Computed values

formula; symmetry; system; theory; calculated band gap [eV]
monoclinic InAu2SnBi; C2/m, monoclinic; (010)-oriented surface, 4.4 Å film; hybrid DFT (HSE06); 0.00
orthorhombic SrSnZnSb2; Cmc21, orthorhombic; -; hybrid DFT (HSE06); 0.00
La3Al3Si; Imm2; (010) surface, 6.6 Å film; hybrid DFT (HSE06); 0.00
BaYPd2Ga2; P-3m1; (11-20) surface, 6.8 Å film; HISS; 0.00
monoclinic Hf2Zr3C5; C2/m, monoclinic; (100)-oriented surface, 4.7 Å film; HISS; 0.00
rhombohedral Mg2STe; R3m, rhombohedral; (11-20)-oriented surface, 6.4 Å film; HISS+SOC; 3.41
hexagonal Mg2CuAl; P63/mmc, hexagonal; -; DFT (r2SCAN); 0.00
Au5Ag; -; (10-10) film, about 9 Å thick ({11-20} on the underlying hexagonal axes), with Cu for the outermost Au; hybrid DFT (HSE06); 0.00
trigonal Fe2Co; P-3m1, trigonal; (10-10)-oriented surface, 6.9 Å film; DFT (PBEsol); 0.00
HfNi2Cu3; P6/mmm; -; mBEEF; 0.00
Rh4Co6NiRu; P-1; -; DFT-LDA; 0.00
Ba2OsH6; Fm-3m; (111) surface, 9.2 Å film; N12-SX; 1.87